{"compound": "amorphous In-Ga-Zn oxide (In:Ga:Zn = 1:3:6)", "system": "O atom (bonded to 1 In and 2 Ga; 2.84 Å from the defect) at an O vacancy holding one H (charge +1; as H on metal; the missing O was bonded to 1 Ga and 2 Zn; nearest metals Ga at 1.8 Å, Zn at 1.9 Å, Zn at 2.3 Å, Zn at 2.6 Å and Ga at 3.3 Å)", "method": "LAK on r²SCAN geometries", "remark": "such values missed their lab check; a learned potential made the glass", "C_Q(¹⁷O) [MHz]": 4.75}
{"compound": "N2H4 adsorbed on Si(100)-(2×1), with one NH2 and one H on each dimer, and every NH2 on the same side of the row", "system": "coverage 0.85 per nm², intact", "method": "r²SCAN+rVV10", "remark": "not checked against measurements", "adsorption energy E_ads (negative = exothermic) [eV]": -0.51}
{"compound": "tetragonal P4mm PbTiO3(001) ferroelectric capacitor with Pt(001) electrodes under short-circuit boundary conditions", "system": "17 cation planes thick, ending in PbO, fcc Pt strained to fit the film, abrupt single-domain model, with Ca in place of all the outermost cations at its top interface, at the bottom electrode", "method": "LDA on r²SCAN+rVV10 geometries", "remark": "the same calculation in r2SCAN+rVV10 missed its lab check; carriers spilled into the film in r2SCAN+rVV10, so barriers and fields reflect a pinned band edge, not the interface; includes any change in the interface's bonding", "change in electron Schottky barrier height on polarization reversal (P away from minus toward the electrode) [eV]": 0.08}
{"compound": "elementary step Al(CH3)2Cl* → Al(CH3)Cl* + CH3* over the Al/Ni termination of NiAl(110) after deposition of 12.8 Al atoms per nm²", "system": "surface cell area 0.94 nm²", "method": "harmonic transition-state theory on rev-vdW-DF2", "remark": "this method missed its lab check on clean surfaces' barriers; may be too fast, as any rise to the separated fragments isn't counted", "lg(k_fwd/s⁻¹) at 200 °C": 11.0, "lg(k_fwd/s⁻¹) at 300 °C": 11.2, "lg(k_fwd/s⁻¹) at 400 °C": 11.4, "reactive sticking coefficient at 300 °C (log10)": 0.0}
{"compound": "HZO (HfZrO4)", "space_group": "P-1, no. 2", "system": "carbon dopant on a zirconium site (CZr), alloy with ordered site occupancies", "method": "DFT-HSE06", "remark": "this charge state isn't settled", "distance between C and its nearest neighbor O in the -1 charge state [Å]": 1.36, "magnitude of the C displacement from its lattice site for defect charge -1 [Å]": 1.03, "distance between C and its nearest neighbor O in the -2 charge state [Å]": 1.33, "magnitude of the C displacement from its lattice site for defect charge -2 [Å]": 0.93}
{"compound": "MoO(C6H6)/Mo(111) adsorption system", "method": "rev-vdW-DF2", "total net Bader charge summed over the adsorbate atoms [e]": -1.30, "work function shift on adsorption at 1 adsorbate per 1.2 nm² [eV]": -0.24, "largest harmonic frequency of the adsorbed species [1/cm]": 3099}
{"compound": "aqueous [Ti(C6H4NO2)(OH)3(H2O)] complex", "system": "octahedral, singlet, ligand bound by 1 carboxyl O and 1 ring N; ligand, in any protonation state: picolinate", "method": "B3LYP-D4/C-PCM with 12 explicit outer waters", "Ti–O(ligand carboxyl) bond distance (mean) [Å]": 2.034, "d_av(Ti–N_ring) [Å]": 2.273, "average Ti–O(hydroxide) bond length [Å]": 1.845, "mean Ti–O(aqua) distance [Å]": 2.217, "H-bond count with outer waters (solute as donor)": 5, "number of H-bonds accepted by the solute from the outer waters": 5}
{"compound": "gas-phase reaction SnMe3(NEtMe) → SnHMe3 + MeN=CHMe", "method": "PBE0-D3(BJ)", "remark": "not checked against measurements", "enthalpy of activation at 298 K (one step) [kJ/mol]": 234.5, "Δ‡S (one step, 298 K, 1 bar) [J/(mol K)]": -6}
{"compound": "bare Ru(0001) substrate", "system": "ordered monolayer of the phosphonic acid C12H27O3P (R-PO(OH)2 → RPO3* + H2, R = dodecyl)", "method": "optB88-vdW on rev-vdW-DF2 geometries", "remark": "not checked against measurements; a small difference, which magnifies errors", "incremental reaction energy per added molecule (3.17 → 3.97 nm⁻², negative if exothermic) [eV]": -3.8, "incremental reaction energy per added molecule (3.97 → 4.54 nm⁻², negative if exothermic) [eV]": -3.6}
{"compound": "reaction Ti(N(CH3)2)(NH)* → Ti(N(CH3)2)* + NH* on N/Ti-terminated TiN(100)", "method": "rev-vdW-DF2", "remark": "this method missed its lab check; the saddle has no imaginary mode on a rigid slab", "forward barrier E_a,fwd, referenced to the adsorbed reactant [eV]": 2.70}
{"compound": "an isolated pair of neutral Rb and Os atoms", "system": "lowest electronic state found, head-on collision, by centre-of-mass energy", "method": "scalar-relativistic Hartree-Fock", "remark": "not checked against measurements", "closest-approach distance at 300 eV [Å]": 0.947, "closest-approach distance at 1000 eV [Å]": 0.699, "closest-approach distance at 3000 eV [Å]": 0.514}
{"compound": "gas-phase reaction AlHMe2 + H2O → AlHMe(OH) + CH4", "method": "PBE0-D3(BJ)", "remark": "not checked against measurements", "molar enthalpy of reaction, Δ_rH_m, at 298 K [kJ/mol]": -137.4, "ΔS(298 K, 1 bar) for the reaction [J/(mol K)]": -18}
{"compound": "methylated a-SiO2 (SiOCH model) with 2.8 Si-CH3 and 1.4 OH per nm²", "system": "H2 adsorbed on a full inhibitor layer of acetic acid (bound by AcOH + OH* → C2H3O2* + H2O; 0.7 per nm²), 1.45 nm² supercell", "method": "transition-state theory on r²SCAN+rVV10", "remark": "this method missed its lab check on layers' densities and losses; one patch of a glass that a learned potential made; the slab may have a lower form", "log10 of the prefactor of molecular desorption in s⁻¹ at 250 °C": 12.4, "log10[k_des,mol (s⁻¹)] at 150 °C": 12.7, "log10[k_des,mol (s⁻¹)] at 250 °C": 12.6, "log10[k_des,mol (s⁻¹)] at 350 °C": 12.6, "log10[k_des,mol (s⁻¹)] at 450 °C": 12.6}
{"compound": "aqueous conversion of [RuO3(OH)(H2O)] (trigonal bipyramidal, doublet) to [RuO3(OH)] (tetrahedral, doublet)", "system": "balancing H2O in the liquid state", "method": "PBE0-D3(BJ)/SMD//B3LYP-D4 with no outer waters", "remark": "not checked against measurements", "standard-state Gibbs free energy change (25 °C) [kJ/mol]": -5.1}
{"compound": "bare monoclinic HfO2(-111)", "system": "one impact of a neutral 5 eV F atom, incident along the normal, on a line that passes 0.80 Å from O 1.2 Å below the top and 1.59 Å from Hf 1.2 Å below the top, slab at 0 K", "method": "r²SCAN+rVV10 on r²SCAN geometries", "remark": "not checked against measurements; one trajectory, not a mean", "lasting energy change (of the relaxed slab holding the F and whatever left it, at rest, over the untouched slab and the free projectile) [eV]": -3.11}
{"compound": "oxidative attack of H2O2 on the Ge–Si bond of the GeH(GeH3)2–SiH3 cluster model of SiGe in water", "system": "3 extra explicit H2O, [etchant] = 1 M, one-step oxidation, not the lowest path found", "method": "LC-ωPBE-D3(BJ)/SMD//B3LYP-D4", "remark": "this method missed its lab check; ωB97M-V's barriers for Ge and SiGe are far above those from measured etch rates", "maximum Gibbs energy rise from the reactants or any minimum to a later transition state at 25 °C [kJ/mol]": 151.7}
{"compound": "amorphous 4:1:1 indium-gallium-zinc oxide", "system": "Ga atom (bonded to 4 O at 1.79 to 1.92 Å), pristine, quenched model 2", "method": "r²SCAN with semicore states", "remark": "such values missed their lab check; a learned potential made the glass", "⁷¹Ga NMR quadrupolar coupling parameter C_Q [MHz]": 19.9}
{"compound": "reaction 3 AlH3(N(CH3)3)(g) + Ni(CO)4(g) → NiAl3(s) + 3 N(CH3)3(g) + 4 CO(g) + 9/2 H2(g)", "method": "rev-vdW-DF2", "remark": "this method missed its lab check, putting depositions too far uphill", "reaction energy (electronic) [eV]": 1.24, "Δ_rG at 200 °C, p_i = 1 bar for every gas [eV]": -3.58, "Δ_rG at 300 °C, p_i = 1 bar for every gas [eV]": -4.51, "Δ_rG at 400 °C, p_i = 1 bar for every gas [eV]": -5.44}
{"compound": "Y vacancy on Al/Y-terminated D019 Al3Y(0001)", "system": "bulk-terminated surface", "method": "DFT-r2SCAN", "remark": "not checked against measurements; its lowest form is Al vacancy plus Al on Y's site; this ideal face wouldn't be stable in equilibrium", "effective formation energy (stoichiometric bulk reference, 300 °C) [eV]": 0.75}
{"compound": "bond-cleaving attack of water, assisted by H3PO4, on the Si–N bond of the SiON cluster model Si(OSiH3)2(NH2)-NHSiH3 in the aqueous phase", "system": "associative attack at 1 molar etchant, with 3 more water molecules included explicitly", "method": "ωB97M-V/SMD//B3LYP-D4", "remark": "this method missed its lab check; the change with temperature is unreliable; probably overstates the barrier, as another protonated group would leave first; ωB97M-V's Si-N barriers are far below those from measured etch rates", "maximum Gibbs energy rise from the reactants or any minimum to a later transition state at 80 °C [kJ/mol]": 44.6, "log10 of the per-bond transition state theory rate in s⁻¹ at 80 °C in 1 M etchant": 6.3, "maximum Gibbs energy rise from the reactants or any minimum to a later transition state at 160 °C [kJ/mol]": 51.6, "log10 of the per-bond transition state theory rate in s⁻¹ at 160 °C in 1 M etchant": 6.7}
{"compound": "aqueous [Zn(C3H5NO2S)(H2O)2] complex", "system": "distorted trigonal bipyramidal, singlet, ligand bound by 1 amine N, 1 carboxyl O and 1 thiol S; ligand, in any protonation state: L-cysteinate", "method": "ωB97M-V/SMD//B3LYP-D4 with no outer waters", "Wiberg bond index (WBI) for Zn–O(carboxyl)": 0.10, "Zn–ligand Wiberg bond order (amine N donor)": 0.12, "Wiberg bond order from Zn to the ligand's thiol S": 0.31, "lowest Zn–OH2 Wiberg bond index": 0.10, "WBI_max(Zn–OH₂)": 0.11}
{"compound": "amorphous 3:1:1 indium-gallium-zinc oxide", "system": "14 non-hydroxyl O atoms (those within 4 Å of the defect) at interstitial H (charge -1; as a hydroxyl; nearest metals Zn at 2.3 Å, Zn at 2.4 Å, Ga at 2.5 Å, Ga at 2.6 Å and In at 2.6 Å)", "method": "DFT-r2SCAN", "remark": "not checked against measurements; a learned potential made the glass; it may ionize in a larger cell; metals trap two of the electrons, and in HSE06 such forms are almost never as stable as charge +1; without the cell's charged background, about 0.2 eV higher per unit of positive charge", "initial-state contribution to the mean oxygen 1s binding-energy shift from the same atoms in the absence of the defect [eV]": -0.11}
{"compound": "AlHI(ads) → AlH(ads) + I(ads) on the Cu(111) surface", "method": "optB88-vdW//rev-vdW-DF2", "remark": "the same calculation in rev-vdW-DF2 missed its lab check; an adsorbate has partly split", "forward barrier E_a,fwd, referenced to the adsorbed reactant [eV]": 0.03}
{"compound": "Ca-substituted polar orthorhombic Hf0.5Zr0.5O2 with Ca on 3.12% of cation sites and 1.56% of the O sites vacant to compensate it", "system": "(111) thin film under +2% biaxial strain, one quasirandom Zr16Hf15CaO63 supercell", "method": "r²SCAN+rVV10", "effective coordination of Ca atoms": 6.0, "average first-shell bond length of Ca [Å]": 2.318, "effective coordination of Hf atoms": 6.6, "average first-shell bond length of Hf [Å]": 2.138, "effective coordination of Zr atoms": 6.5, "average first-shell bond length of Zr [Å]": 2.151}
{"compound": "amorphous HfO2 sandwiched between two Ru(0001) electrodes", "system": "O atom (bonded to 3 Hf at 2.11 to 2.25 Å and 2 Ru at 2.22 to 2.42 Å; 1.9 Å into the amorphous HfO2 from the electrode's outer plane) in a stack", "method": "r²SCAN ΔSCF", "remark": "atoms' shifts narrowly missed their lab check; one small model of the interface; the stack has a lower, rebuilt form; the oxide's binding energies are probably too high", "O 1s XPS peak position in binding energy (E_F = 0, calibrated to one measured peak) [eV]": 530.85}
{"compound": "amorphous 3:1:2 indium-gallium-zinc oxide", "system": "In atom (bonded to 5 O at 2.04 to 2.27 Å), pristine, quenched model 2", "method": "DFT-r2SCAN", "remark": "such values missed their lab check, which had only other elements; a learned potential made the glass; the sign means little, as η is near 1", "C_Q (e²qQ/h) of ¹¹⁵In [MHz]": 168, "quadrupolar asymmetry parameter η_Q": 0.90}
{"compound": "gas-phase reaction SeH(OMe) → SeH2 + HCHO", "method": "transition-state theory on CCSD(T)//ωB97M-V", "remark": "not checked against measurements", "log10 k∞ (s⁻¹) at 200 °C": -14.8, "log10 k∞ (s⁻¹) at 300 °C": -10.0, "log10 k∞ (s⁻¹) at 400 °C": -6.6}
{"compound": "an O vacancy in amorphous In-Ga oxide (In:Ga = 1:1)", "system": "mean over O sites bonded to 3 In + 1 Ga", "method": "DFT-r2SCAN", "remark": "a learned potential made the glass; not checked against measurements", "ΔE_site relative to the average oxygen site (charge +2) [eV]": -0.02}
{"compound": "vacancy of Hf beside a vacancy of S in free-standing monolayer 1T-HfS2", "method": "r²SCAN+rVV10 + SOC", "remark": "such values missed their lab check", "ε(2+/0) − E_v [eV]": 0.11, "E_c − ε(2+/0) [eV]": 1.45, "(+2/0) transition level referenced to vacuum [eV]": -6.53, "ε(0/2-) − E_v [eV]": 1.17, "E_c − ε(0/2-) [eV]": 0.40, "(0/-2) transition level referenced to vacuum [eV]": -5.48}
{"compound": "bare anatase TiO2(101)", "system": "ordered monolayer of the thiol C12H10S (R-SH → RS* + H*, R = biphenyl-4-yl, H* on a surface anion), 5.17 molecules per nm², 2 per cell", "method": "rev-vdW-DF2", "remark": "this kind of calculation missed its lab check; such changes were mostly too negative", "Φ_coated − Φ_uncoated (step in E_vac at zero band bending) [eV]": -1.11}
{"compound": "Mo3Al", "space_group": "Pm-3n, no. 223", "system": "missing aluminum atom (VAl)", "method": "DFT-r2SCAN", "remark": "this method missed its lab check on diffusion in compounds", "migration barrier E_m [eV]": 4.13, "sum of defect formation energy and migration barrier, stoichiometric crystal at 300 °C [eV]": 7.22}
{"compound": "transition state in the aqueous cleavage of the Ge-Ge bond of Ge(GeH3)2F-GeH3 (a cluster model of germanium) by HF", "system": "3 further explicit waters, etchant at 1 mol/L, direct path with no adduct; at this point: Ge-F forms, Ge-Ge breaks and 4 H transfers", "method": "B3LYP-D4/C-PCM", "Ge–Ge_LG distance (LG: leaving group) [Å]": 3.493, "magnitude of the unstable-mode frequency [1/cm]": 266, "length of the forming Ge–F bond [Å]": 1.850, "angle between the incoming and leaving groups at the reaction center [degrees]": 172}